Within EAM (force field), Co3Fe in Pmmn, #59 is found to have a GH of 53.55 GPa, a Young's modulus E in the Hill approximation of 145.6 GPa, a Poisson's ratio (Voigt–Reuss–Hill average) of 0.359, a polycrystalline longitudinal sound velocity of 5.318 km/s, a vt (polycrystal) of 2.494 km/s and a Debye temperature from elastic constants of 373.4 K.
Within HSE06, niobium diarsenide (NbAs2) in C2/m, #12 (+2.4% (001) biaxial strain, out-of-plane dimension fixed) is found to have an energy difference ΔE with respect to the unstrained lattice of 21.91 meV atom⁻¹ and a mean in-plane stress (negative in compression) of 7.883 GPa.
layered perovskite MoO4Sr2 in I4/mmm, #139 was studied in LDA, where its DOS near EF (about ±0.2 eV) equals 0.366 states/eV per atom.
Ag2SbAlTe4 in C2 was studied in HSE06, where its calculated bandgap equals 1.20 eV.